Calculated properties

- amorphous InGaZnO4 (cooled at 3 K/ps), O atom (bonded to 1 In, 1 Ga and 1 Zn; 2.71 Å from the defect) at an O vacancy holding one H (charge -1; as H on metal; the missing O was bonded to 1 In, 1 Ga and 2 Zn; nearest metals Zn at 1.6 Å, Zn at 1.9 Å, Ga at 2.2 Å, In at 2.6 Å and Ga at 3.0 Å): r2SCAN meta-GGA (remark: such values missed their lab check; a learned potential made the glass; metals trap two of the electrons, and in HSE06 such forms are almost never as stable as charge +1) ¹⁷O C_Q 4.35 MHz, asymmetry parameter η of the electric field gradient tensor 0.69
- non-crystalline In–Ga–Zn oxide with [In]:[Ga]:[Zn] = 2:2:1, O atom (bonded to 1 In, 1 Ga and 1 Zn at 1.89 to 2.05 Å), sample 5, generated by quenching, no defect introduced: r²SCAN with semicore states (remark: such values missed their lab check; a learned potential made the glass) ¹⁷O C_Q 4.68 MHz
- non-crystalline In–Ga–Zn oxide with [In]:[Ga]:[Zn] = 3:1:2, O atom (bonded to 2 In and 1 Zn; to 2 In and 2 Zn without the defect; 3.11 Å from the defect) at an O vacancy (charge 0; the missing O was bonded to 2 In and 1 Ga; nearest metals In at 1.5 Å, In at 1.6 Å, Ga at 2.9 Å, Ga at 3.1 Å and In at 3.4 Å): HSE06 on r²SCAN geometries (remark: such values missed their lab check; a learned potential made the glass; it may ionize in a larger cell; includes a lasting rearrangement of the glass) ¹⁷O C_Q 4.91 MHz
- amorphous In-Ga-Zn oxide (In:Ga:Zn = 2:3:1), O atom (bonded to 2 In and 1 Ga; 1.66 Å from the defect) at interstitial H (charge -1; as a hydroxyl; nearest metals Zn at 2.4 Å, In at 2.5 Å, In at 2.5 Å, In at 2.6 Å and In at 2.9 Å): r2SCAN meta-GGA (remark: such values missed their lab check; a learned potential made the glass; metals trap two of the electrons, and in HSE06 such forms are almost never as stable as charge +1; includes a lasting rearrangement of the glass) ¹⁷O C_Q 4.36 MHz, asymmetry parameter η of the electric field gradient tensor 0.39
- amorphous Ga2O3, O atom (bonded to 3 Ga; 2.24 Å from the defect) at an O vacancy (charge +2; the missing O was bonded to 4 Ga; nearest metals Ga at 2.1 Å, Ga at 2.2 Å, Ga at 2.3 Å, Ga at 2.4 Å and Ga at 3.3 Å): r2SCAN meta-GGA (remark: such values missed their lab check; a learned potential made the glass; the sign means little, as η is near 1) ¹⁷O C_Q 5.22 MHz, asymmetry parameter η of the electric field gradient tensor 0.90
- non-crystalline In–Ga–Zn oxide with [In]:[Ga]:[Zn] = 3:1:1, O atom (bonded to 3 In and 1 Zn at 1.92 to 2.44 Å), sample 1, generated by quenching, no defect introduced: r2SCAN meta-GGA (remark: such values missed their lab check; a learned potential made the glass) ¹⁷O C_Q 3.00 MHz, asymmetry parameter η of the electric field gradient tensor 0.53
- non-crystalline In–Ga–Zn oxide with [In]:[Ga]:[Zn] = 1:3:6, O atom (bonded to 1 Ga and 2 Zn; 3.01 Å from the defect) at an O vacancy holding one H (charge +1; as H on metal; the missing O was bonded to 2 Ga and 1 Zn; nearest metals Ga at 1.8 Å, Zn at 2.3 Å, Ga at 2.3 Å, Zn at 3.1 Å and Ga at 3.1 Å): LAK on r²SCAN geometries (remark: such values missed their lab check; a learned potential made the glass) ¹⁷O C_Q 4.64 MHz
- non-crystalline In–Ga–Zn oxide with [In]:[Ga]:[Zn] = 1:1:4, O atom (bonded to 2 In and 1 Zn; 3.04 Å from the defect) at an O vacancy holding one H (charge -1; as H on metal; the missing O was bonded to 1 In and 2 Zn; nearest metals Zn at 1.9 Å, Zn at 1.9 Å, In at 2.5 Å, Zn at 3.0 Å and Ga at 3.1 Å): r2SCAN meta-GGA (remark: such values missed their lab check; a learned potential made the glass; metals trap two of the electrons, and in HSE06 such forms are almost never as stable as charge +1; includes a lasting rearrangement of the glass) ¹⁷O C_Q 5.84 MHz, asymmetry parameter η of the electric field gradient tensor 0.73
- non-crystalline In–Ga–Zn oxide with [In]:[Ga]:[Zn] = 2:1:2, O atom (bonded to 1 In and 2 Ga at 1.83 to 2.14 Å), sample 3, generated by quenching, no defect introduced: LAK on r²SCAN geometries (remark: such values missed their lab check; a learned potential made the glass; the sign means little, as η is near 1) ¹⁷O C_Q 4.44 MHz
- non-crystalline In–Ga–Zn oxide with [In]:[Ga]:[Zn] = 10:1:1, O atom (bonded to 3 In at 2.10 to 2.13 Å), sample 1, generated by quenching, no defect introduced: LAK on r²SCAN geometries (remark: such values missed their lab check; a learned potential made the glass) ¹⁷O C_Q 5.53 MHz
- non-crystalline In–Ga–Zn oxide with [In]:[Ga]:[Zn] = 4:2:3, O atom (bonded to 2 In and 1 Ga; 3.27 Å from the defect) at interstitial H (charge -1; as H on metal; nearest metals Ga at 1.6 Å, Zn at 2.0 Å, In at 2.7 Å, Zn at 3.0 Å and Zn at 3.3 Å): LAK on r²SCAN geometries (remark: such values missed their lab check; a learned potential made the glass; usually not the lowest form at this charge) ¹⁷O C_Q 4.96 MHz
- amorphous oxide of In and Ga in the atomic ratio 1:2, O atom (bonded to 2 In and 1 Ga; 3.92 Å from the defect) at an O vacancy holding one H (charge +1; as H on metal; the missing O was bonded to 2 In and 2 Ga; nearest metals Ga at 1.8 Å, Ga at 2.2 Å, In at 2.3 Å, In at 2.7 Å and Ga at 3.5 Å): r2SCAN meta-GGA (remark: such values missed their lab check; a learned potential made the glass; includes a lasting rearrangement of the glass) ¹⁷O C_Q 6.00 MHz, asymmetry parameter η of the electric field gradient tensor 0.55